DFT results

| Crystal | Case | Method | Remark | Result |
|---|---|---|---|---|
| a-In–Ga–Zn–O with cation ratio In:Ga:Zn = 2:1:2 | O atom (neighbours In at 2.08 Å (which has 5 O), Ga at 2.11 Å (5 O), In at 2.18 Å (5 O), In at 2.25 Å (6 O)), non-defective cell, melt-quench realization 3, spectrum broadened by 1 eV, photon energies calibrated using the experimental ZnO peak | r2SCAN with half a core hole | not checked against measurements; a learned potential made the glass | oxygen K-edge photoabsorption cross section at peak 1 of 2 0.91 Mb; σ_abs at O K-edge peak 2 of 2 1.27 Mb |
| a-In–Ga–Zn–O with cation ratio In:Ga:Zn = 10:1:1 | O atom (neighbours Ga at 1.83 Å (which has 4 O), In at 2.11 Å (5 O), In at 2.14 Å (6 O)), non-defective cell, melt-quench realization 4, spectrum broadened by 1 eV, photon energies calibrated using the experimental ZnO peak | r2SCAN with half a core hole | not checked against measurements; a learned potential made the glass | oxygen K-edge photoabsorption cross section at peak 1 of 3 1.05 Mb; σ_abs at O K-edge peak 2 of 3 0.79 Mb; σ_peak (O K-edge XAS, peak 3 of 3) 0.90 Mb |
| amorphous In-Ga-Zn oxide (In:Ga:Zn = 4:2:3) | O atom (neighbours Ga at 1.82 Å (which has 4 O), Zn at 2.04 Å (3 O), In at 2.10 Å (5 O); 2.38 Å from the defect) at an O vacancy (charge +2; the missing O was bonded to 2 In, 1 Ga and 1 Zn; nearest metals Zn at 1.8 Å, Ga at 2.5 Å, In at 2.6 Å, In at 2.7 Å and Zn at 3.5 Å), 1 eV broadening, energy scale calibrated to ZnO's measured peak | LAK with a full core hole on r2SCAN geometries | not checked against measurements; a learned potential made the glass; the structure isn't a minimum in HSE06 | oxygen K-edge photoabsorption cross section at peak 1 of 4 0.91 Mb; σ_abs at O K-edge peak 2 of 4 0.82 Mb; σ_peak (O K-edge XAS, peak 3 of 4) 0.83 Mb; absolute height of the 4th of 4 oxygen K-edge XAS peaks 0.49 Mb |
| a-InGaZnO4 | O atom (neighbours Ga at 1.87 Å (which has 4 O), Ga at 1.93 Å (4 O), Ga at 1.93 Å (4 O)), non-defective cell, melt-quench realization 3, spectrum broadened by 1 eV, photon energies calibrated using the experimental ZnO peak | LAK with a full core hole on r2SCAN geometries | not checked against measurements; a learned potential made the glass | oxygen K-edge photoabsorption cross section at peak 1 of 3 1.33 Mb; σ_abs at O K-edge peak 2 of 3 0.53 Mb; σ_peak (O K-edge XAS, peak 3 of 3) 0.39 Mb |
| amorphous In-Zn oxide (In:Zn = 1:3) | O atom (neighbours Zn at 1.97 Å (which has 5 O), Zn at 1.98 Å (4 O), Zn at 2.02 Å (5 O), In at 2.21 Å (6 O)), defect-free, quenched sample 1, 1 eV broadening, energy scale calibrated to ZnO's measured peak | r2SCAN with half a core hole | not checked against measurements; a learned potential made the glass | oxygen K-edge photoabsorption cross section at peak 1 of 4 0.90 Mb; σ_abs at O K-edge peak 2 of 4 0.96 Mb; σ_peak (O K-edge XAS, peak 3 of 4) 0.93 Mb; absolute height of the 4th of 4 oxygen K-edge XAS peaks 0.79 Mb |
| a-Ga2O3 | O atom (neighbours Ga at 1.80 Å (which has 4 O), Ga at 1.89 Å (6 O), Ga at 2.14 Å (6 O)), non-defective cell, melt-quench realization 4, spectrum broadened by 1 eV, photon energies calibrated using the experimental ZnO peak | LAK with a full core hole on r2SCAN geometries | not checked against measurements; a learned potential made the glass | oxygen K-edge photoabsorption cross section at peak 1 of 2 1.22 Mb; σ_abs at O K-edge peak 2 of 2 0.87 Mb |
| a-In–Ga–Zn–O with cation ratio In:Ga:Zn = 1:3:2 | O atom (neighbours Ga at 1.87 Å (which has 4 O), Ga at 1.92 Å (3 O), In at 2.09 Å (5 O); 2.3 Å from the defect) at an O vacancy (charge 0; the missing O was bonded to 1 In, 1 Ga and 1 Zn; nearest metals Ga at 1.4 Å, Zn at 1.6 Å, In at 2.4 Å, Ga at 3.1 Å and In at 3.4 Å), spectral broadening 1 eV, measured ZnO peak used as the energy calibration standard | LAK with a full core hole on r2SCAN geometries | not checked against measurements; a learned potential made the glass | oxygen K-edge photoabsorption cross section at peak 1 of 3 1.03 Mb; σ_abs at O K-edge peak 2 of 3 0.70 Mb; σ_peak (O K-edge XAS, peak 3 of 3) 0.41 Mb |
| a-InZnO (In:Zn = 1:1) | O atom (of a hydroxyl; neighbours Zn at 2.13 Å (which has 4 O), In at 2.19 Å (6 O), In at 2.20 Å (6 O); H at 1.010 Å; 1.01 Å from the defect) at interstitial H (charge +1; as a hydroxyl; nearest metals Zn at 2.4 Å, Zn at 2.6 Å, In at 2.6 Å, In at 2.8 Å and In at 3.0 Å), spectral broadening 1 eV, measured ZnO peak used as the energy calibration standard | r2SCAN with a full core hole | not checked against measurements; a learned potential made the glass | oxygen K-edge photoabsorption cross section at peak 1 of 3 0.71 Mb; σ_abs at O K-edge peak 2 of 3 0.87 Mb; σ_peak (O K-edge XAS, peak 3 of 3) 1.22 Mb |
| a-In–Ga–Zn–O with cation ratio In:Ga:Zn = 5:1:3 | O atom (neighbours Ga at 1.82 Å (which has 4 O), Ga at 1.83 Å (4 O), Zn at 2.05 Å (5 O)), non-defective cell, melt-quench realization 2, spectrum broadened by 1 eV, photon energies calibrated using the experimental ZnO peak | LAK with a full core hole on r2SCAN geometries | not checked against measurements; a learned potential made the glass | O K-edge peak absorption cross section (single peak) 1.38 Mb |
| a-In–Ga–Zn–O with cation ratio In:Ga:Zn = 2:2:1 | O atom (neighbours Ga at 1.83 Å (which has 4 O), Ga at 1.87 Å (4 O), In at 2.32 Å (6 O)), non-defective cell, melt-quench realization 1, spectrum broadened by 1 eV, photon energies calibrated using the experimental ZnO peak | LAK with a full core hole on r2SCAN geometries | not checked against measurements; a learned potential made the glass | oxygen K-edge photoabsorption cross section at peak 1 of 2 0.90 Mb; σ_abs at O K-edge peak 2 of 2 0.98 Mb |
| a-In–Ga–Zn–O with cation ratio In:Ga:Zn = 1:1:2 | O atom (neighbours Ga at 1.87 Å (which has 4 O), Zn at 1.96 Å (4 O), Zn at 1.99 Å (4 O), Zn at 2.12 Å (4 O); 3.94 Å from the defect) at an O vacancy (charge +2; the missing O was bonded to 2 In and 2 Zn; nearest metals In at 2.0 Å, Zn at 2.4 Å, In at 2.5 Å, Zn at 3.2 Å and Zn at 3.3 Å), spectral broadening 1 eV, measured ZnO peak used as the energy calibration standard | LAK with a full core hole on r2SCAN geometries | not checked against measurements; a learned potential made the glass; includes a lasting rearrangement of the glass | oxygen K-edge photoabsorption cross section at peak 1 of 2 1.09 Mb; σ_abs at O K-edge peak 2 of 2 0.35 Mb |
| a-In–Ga–Zn–O with cation ratio In:Ga:Zn = 3:1:2 | O atom (neighbours Zn at 1.90 Å (which has 4 O), Zn at 2.03 Å (5 O), In at 2.19 Å (5 O), In at 2.29 Å (5 O)), non-defective cell, melt-quench realization 1, spectrum broadened by 1 eV, photon energies calibrated using the experimental ZnO peak | r2SCAN with half a core hole | not checked against measurements; a learned potential made the glass | oxygen K-edge photoabsorption cross section at peak 1 of 3 1.14 Mb; σ_abs at O K-edge peak 2 of 3 0.73 Mb; σ_peak (O K-edge XAS, peak 3 of 3) 0.46 Mb |
| a-InGaO (In:Ga = 3:1) | O atom (neighbours In at 2.07 Å (which has 6 O), In at 2.15 Å (6 O), In at 2.26 Å (6 O)), non-defective cell, melt-quench realization 2, spectrum broadened by 1 eV, photon energies calibrated using the experimental ZnO peak | r2SCAN with half a core hole | not checked against measurements; a learned potential made the glass | oxygen K-edge photoabsorption cross section at peak 1 of 3 1.02 Mb; σ_abs at O K-edge peak 2 of 3 1.05 Mb; σ_peak (O K-edge XAS, peak 3 of 3) 0.48 Mb |
| a-InGaO (In:Ga = 1:1) | O atom (neighbours Ga at 1.84 Å (which has 4 O), In at 2.02 Å (4 O), In at 2.25 Å (5 O)), non-defective cell, melt-quench realization 4, spectrum broadened by 1 eV, photon energies calibrated using the experimental ZnO peak | r2SCAN with half a core hole | not checked against measurements; a learned potential made the glass | oxygen K-edge photoabsorption cross section at peak 1 of 4 0.88 Mb; σ_abs at O K-edge peak 2 of 4 0.86 Mb; σ_peak (O K-edge XAS, peak 3 of 4) 0.68 Mb; absolute height of the 4th of 4 oxygen K-edge XAS peaks 0.54 Mb |
| a-In–Ga–Zn–O with cation ratio In:Ga:Zn = 1:1:4 | O atom (neighbours Zn at 1.93 Å (which has 4 O), Zn at 1.94 Å (4 O), Zn at 1.97 Å (4 O), Zn at 2.08 Å (5 O)), non-defective cell, melt-quench realization 1, spectrum broadened by 1 eV, photon energies calibrated using the experimental ZnO peak | r2SCAN with half a core hole | not checked against measurements; a learned potential made the glass | oxygen K-edge photoabsorption cross section at peak 1 of 4 1.01 Mb; σ_abs at O K-edge peak 2 of 4 1.09 Mb; σ_peak (O K-edge XAS, peak 3 of 4) 0.57 Mb; absolute height of the 4th of 4 oxygen K-edge XAS peaks 0.52 Mb |
| a-In–Ga–Zn–O with cation ratio In:Ga:Zn = 4:1:1 | O atom (of a hydroxyl; neighbours Zn at 2.05 Å (which has 4 O), In at 2.16 Å (6 O), In at 2.16 Å (6 O); H at 1.015 Å; 1.01 Å from the defect) at interstitial H (charge +1; as a hydroxyl; nearest metals Zn at 2.2 Å, Zn at 2.3 Å, In at 2.7 Å, In at 2.7 Å and In at 2.8 Å), spectral broadening 1 eV, measured ZnO peak used as the energy calibration standard | r2SCAN with half a core hole | not checked against measurements; a learned potential made the glass; includes a lasting rearrangement of the glass | oxygen K-edge photoabsorption cross section at peak 1 of 3 0.54 Mb; σ_abs at O K-edge peak 2 of 3 0.94 Mb; σ_peak (O K-edge XAS, peak 3 of 3) 1.48 Mb |
| a-In–Ga–Zn–O with cation ratio In:Ga:Zn = 2:1:1 | O atom (neighbours Zn at 1.94 Å (which has 4 O), In at 2.05 Å (6 O), In at 2.11 Å (6 O)), non-defective cell, melt-quench realization 4, spectrum broadened by 1 eV, photon energies calibrated using the experimental ZnO peak | r2SCAN with half a core hole | not checked against measurements; a learned potential made the glass | oxygen K-edge photoabsorption cross section at peak 1 of 3 1.05 Mb; σ_abs at O K-edge peak 2 of 3 0.63 Mb; σ_peak (O K-edge XAS, peak 3 of 3) 0.77 Mb |
| amorphous In2O3 | O atom (neighbours In at 2.13 Å (which has 6 O), In at 2.15 Å (5 O), In at 2.18 Å (6 O), In at 2.43 Å (5 O); 3.04 Å from the defect) at an O vacancy (charge +2; the missing O was bonded to 3 In; nearest metals In at 2.1 Å, In at 2.5 Å, In at 3.3 Å, In at 3.4 Å and In at 3.5 Å), 1 eV broadening, energy scale calibrated to ZnO's measured peak | LAK with a full core hole on r2SCAN geometries | not checked against measurements; a learned potential made the glass; includes a lasting rearrangement of the glass | oxygen K-edge photoabsorption cross section at peak 1 of 3 0.92 Mb; σ_abs at O K-edge peak 2 of 3 0.83 Mb; σ_peak (O K-edge XAS, peak 3 of 3) 0.34 Mb |
| a-In–Ga–Zn–O with cation ratio In:Ga:Zn = 5:1:6 | O atom (neighbours Zn at 1.93 Å (which has 4 O), Zn at 1.94 Å (5 O), Zn at 1.94 Å (4 O), Zn at 2.10 Å (5 O)), non-defective cell, melt-quench realization 1, spectrum broadened by 1 eV, photon energies calibrated using the experimental ZnO peak | r2SCAN with a full core hole | not checked against measurements; a learned potential made the glass | oxygen K-edge photoabsorption cross section at peak 1 of 2 1.25 Mb; σ_abs at O K-edge peak 2 of 2 1.11 Mb |